Q: What does PET-OMat-S (machine-learned potential) give for LiAl$_2$IO$_6$ in R3?
A: The frequency of the lowest Γ-point optical mode (negative values denote imaginary frequencies) is 165.1 cm⁻¹.

Q: What does DFT (r2SCAN) give for the Hf-Zr-Ag compound HfZrAg$_8$ in C2/m?
A: The a is 5.115 Å, the cell length b is 14.67 Å, the length of lattice vector c is 5.116 Å, the density ρ is 10.43 g/cm3, the average nearest-neighbour interatomic distance is 2.894 Å and the angle between the a and c axes of the conventional cell is 110.1 degrees.

Task: estimate the HSE06+D3 result for C8H16N2O8S2 in P-1.
Answer: computed energy gap 4.8 eV

Q: What does PBE0 give for Pb$_7$SnS$_6$Se$_2$ in P2/m ((100)-plane biaxial strain: -1.5%)?
A: The computed energy gap is 1.0 eV.

Task: estimate the DFT (PBEsol) result for NaAgTlAlS$_4$ in I$\bar{4}$.
Answer: harmonic mean of the directional hole effective masses 1.272 m₀

Q: What does r2SCAN+D3(BJ) give for TiPtSe$_4$ (titanium platinum selenide) in P2/m?
A: The ΔE$_f$ is -0.8 eV atom⁻¹.

Task: estimate the SevenNet-0 (machine-learned potential) result for Ta$_4$CdC$_2$As in P$\bar{6}$m2.
Answer: C$_{44}$ 47.87 GPa, Poisson's ratio ν$_H$ in the Hill approximation 0.360, speed of sound (longitudinal, polycrystalline) 4.418 km s⁻¹, v$_t$ (polycrystal) 2.065 km s⁻¹ and Θ$_D$ (elastic) 278.8 K

Task: estimate the hybrid DFT (HSE06) result for the Ba-Pt-Pd compound Ba$_3$PtPd$_8$ in R$\bar{3}$m (in the unit cell of Ca$_3$PtPd$_8$).
Answer: density of states within about 0.4 eV of the Fermi energy 0.460 states/eV per atom

Task: estimate the DFT (PBEsol) result for VCrAs2 in Pmc21.
Answer: ΔE$_f$ -0.4 eV atom⁻¹

Q: What does hybrid DFT (HSE06) give for GaSeS in Pmna?
A: The atomic volume is 25 Å³ per atom.

Task: estimate the PBEsol+DMFT result for LaNiAs (lanthanum nickel arsenide) in P6$_3$/mmc.
Answer: highest long-lived on-site d-electron moment in the paramagnetic (PM) phase 0.042 Bohr magnetons, instantaneous d-shell moment (maximum over sites) 0.986 Bohr magnetons and mass enhancement factor 1.136

Q: What does MACE-MPA-0 (machine-learned potential) give for NaHgSe (sodium mercury selenide) in C2/m (-1% uniaxial strain parallel to [001])?
A: The energy difference ΔE with respect to the unstrained lattice is 0.232 meV per atom and the uniaxial stress (+ tensile, − compressive) is -0.106 GPa.

Task: estimate the GFN1-xTB (tight binding) result for B$_4$P$_3$As in I$\bar{4}$2m.
Answer: atomic volume 12 Å³ per atom

Task: estimate the DFT (PBEsol) result for In$_2$GaAlSb$_4$ (indium gallium aluminum antimonide) in Amm2 ((001)-plane biaxial strain: +0.5%).
Answer: energy difference ΔE with respect to the unstrained lattice 0.321 meV per atom and mean in-plane stress σ$_∥$ (positive = tensile) 0.335 GPa

Task: estimate the BLYP result for NaLiAgF$_6$ (sodium lithium silver fluoride) in P$\bar{3}$1c.
Answer: computed energy gap 0.0 eV

Q: What does DD-RSH-CAM give for CsCuF$_6$ (cesium copper fluoride) in R$\bar{3}$ ((10$\bar{1}$0)-plane biaxial strain: +1.5%)?
A: The computed smallest valence-to-conduction band gap at the same k-point is 6.204 eV.